Computed values

Within r2SCAN molecular dynamics, one impact of a neutral 25 eV F atom on clean Si(100)-p(2×2) with buckled dimers (incident perpendicular to a 0 K slab, targeted 0.1 Å from the uppermost Si atom, undeflected path passing 0.10 Å from a top Si atom and 1.82 Å from one 1.4 Å below the top, depths positive below and negative above the uppermost host atom) (remark: the pseudopotentials make the closest collision's repulsion too low; one trajectory, not a mean) is found to have an instantaneous slab kinetic energy (t = 0.6 fs) of 0.00 eV, an instantaneous slab kinetic energy (t = 4.4 fs) of 0.00 eV, an instantaneous slab kinetic energy (t = 8.2 fs) of 0.02 eV, an instantaneous slab kinetic energy (t = 11.8 fs) of 0.04 eV, an instantaneous slab kinetic energy (t = 15.6 fs) of 9.74 eV and an instantaneous slab kinetic energy (t = 21.2 fs) of 26.45 eV.
One impact of a neutral 25 eV Kr atom on fluorinated m-HfO₂(-111) (18.3 F/nm²) (normal impact, in-plane distance from the aim point 1.14 Å for F (height 1.0 Å) and 1.30 Å for Hf (depth 0.5 Å), sample at 0 K, depths referenced to the topmost host atom, negative outward) was studied in r2SCAN molecular dynamics (remark: the total energy wasn't well conserved; one trajectory, not a mean), where its instantaneous slab kinetic energy (t = 295.8 fs) equals 8.16 eV.
One impact of a neutral 50 eV Ar atom on bare Cu(111) (incident at 75° from the normal, on a line that passes 1.76 Å from Cu at the top and 1.16 Å from Cu at the top, slab at 0 K, depths below the host's highest atom, negative above it) was studied in r2SCAN molecular dynamics (remark: one trajectory, not a mean), where its instantaneous slab kinetic energy (t = 145.6 fs) equals 0.62 eV and its instantaneous slab kinetic energy (t = 189.8 fs) equals 0.66 eV.
One impact of a neutral 15 eV Ar atom on bare Ge(100), with buckled dimers (p(2×2)) (incident along the normal, aimed at a point 0.1 Å from the middle of the widest gap between the top atoms, on a line that passes 1.88 Å from Ge 1.6 Å below the top and 0.26 Å from Ge 3.0 Å below the top, slab at 0 K, depths below the host's highest atom, negative above it) was studied in r2SCAN molecular dynamics (remark: one trajectory, not a mean), where its instantaneous slab kinetic energy (t = 49.8 fs) equals 2.68 eV, its instantaneous slab kinetic energy (t = 67.3 fs) equals 6.64 eV, its instantaneous slab kinetic energy (t = 106.3 fs) equals 6.00 eV, its instantaneous slab kinetic energy (t = 124.3 fs) equals 4.85 eV, its instantaneous slab kinetic energy (t = 142.3 fs) equals 3.51 eV and its instantaneous slab kinetic energy (t = 178.3 fs) equals 1.61 eV.
Within r2SCAN molecular dynamics, one impact of a neutral 75 eV Ar atom on adsorbate-free W(110) (perpendicular impact on a slab at 0 K, lateral offsets of 0.87 Å from an uppermost W and 0.84 Å from W lying 2.1 Å below the top, depth positive below the highest host atom) (remark: one trajectory, not a mean) is found to have an instantaneous slab kinetic energy (t = 19.4 fs) of 5.54 eV, an instantaneous slab kinetic energy (t = 23.3 fs) of 16.37 eV, an instantaneous slab kinetic energy (t = 36.4 fs) of 35.47 eV, an instantaneous slab kinetic energy (t = 49.6 fs) of 32.92 eV, an instantaneous slab kinetic energy (t = 61.5 fs) of 26.73 eV and an instantaneous slab kinetic energy (t = 73.3 fs) of 25.72 eV.
One impact of a neutral 5 eV Cl atom on reconstructed bare β-Si₃N₄(0001) (incidence ⊥ surface, N 1.78 Å off the incident axis at depth 0.8 Å, Si 0.46 Å off it at depth 1.9 Å, slab T = 0 K, depth from the top host atom (+ below, − above)) was studied in r2SCAN molecular dynamics (remark: the total energy wasn't well conserved; one trajectory, not a mean), where its instantaneous slab kinetic energy (t = 1.3 fs) equals 0.00 eV, its instantaneous slab kinetic energy (t = 12.9 fs) equals 0.03 eV, its instantaneous slab kinetic energy (t = 24.1 fs) equals 0.11 eV, its instantaneous slab kinetic energy (t = 35.8 fs) equals 0.36 eV, its instantaneous slab kinetic energy (t = 47.1 fs) equals 1.26 eV and its instantaneous slab kinetic energy (t = 61.1 fs) equals 1.89 eV.
Within r2SCAN molecular dynamics, one impact of a neutral 50 eV Ar atom on monolayer of WSe2 (incident along the normal, on a line that passes 1.12 Å from Se at the top and 1.16 Å from W 1.7 Å below the top, slab at 0 K, depths below the host's highest atom, negative above it) (remark: one trajectory, not a mean) is found to have an instantaneous slab kinetic energy (t = 344.2 fs) of 10.06 eV and an instantaneous slab kinetic energy (t = 512.2 fs) of 9.46 eV.
One impact of a neutral 50 eV Ar atom on adsorbate-free Ru(0001) (arriving at 90° to the surface plane, directed at a point 0.1 Å from the center of the broadest gap among the uppermost atoms, line of approach 1.46 and 1.58 Å from two top ruthenium atoms, target at 0 K, depths beneath the host's outermost atom, negative toward the vacuum) was studied in r2SCAN molecular dynamics (remark: one trajectory, not a mean), where its instantaneous slab kinetic energy (t = 0.8 fs) equals 0.00 eV, its instantaneous slab kinetic energy (t = 5 fs) equals 0.00 eV, its instantaneous slab kinetic energy (t = 9.2 fs) equals 0.00 eV, its instantaneous slab kinetic energy (t = 13.4 fs) equals 0.00 eV, its instantaneous slab kinetic energy (t = 17.8 fs) equals 0.05 eV and its instantaneous slab kinetic energy (t = 22.6 fs) equals 1.13 eV.